Simulation summary

YbLu$_2$Te$_4$ (Cmmm) was studied in r²SCAN+rVV10 (remark: the magnetic order is undecided), where its largest site-resolved magnetic moment equals 0.27 μ_B, its net magnetization equals 0.01 T, its absolute spin polarisation at the Fermi level equals 81 % and its min(E$_{non}$-FM) − E$_{FM}$ equals 0.1 meV per magnetic atom.
Rb2KLuBr6 (Pc) was studied in r²SCAN+rVV10, where its mean atomic volume equals 36 Å³/atom.
Within r2SCAN meta-GGA, EuHgPb (P6$_3$mc) is found to have a density of 10.62 g cm⁻³, an energy above the lowest-energy combination of other phases of -22 meV/atom, a cohesive energy (E$_{coh}$) of 2.40 eV/atom and a total density of states (TDOS) at E$_F$ of 0.16 per eV per atom.
IrO2F2 (I41md) was studied in r2SCAN meta-GGA, where its min(E$_{non}$-FM) − E$_{FM}$ equals -95 meV per magnetic atom.